Task: estimate the r2SCAN+rVV10 result for a 2-atom Mo cluster on α-cristobalite SiO2(101) with 4.9 F per nm² (lowest flat-lying form).
Answer: minimum Mo–Mo distance within the cluster 2.01 angstrom, distance to the nearest surface F atom 2.77 angstrom, total Bader charge of the cluster 0.14 e, net Hirshfeld spin moment of the cluster 0.0 Bohr magnetons and cluster/support interaction energy with the isolated cluster kept at its adsorbed geometry (positive for attraction) 0.38 eV